Simulation summary

1. Bi4S2SeTe3 (Imm2): SOGGA average DOS within approximately ±0.4 eV of the Fermi level 0.458 states/eV per atom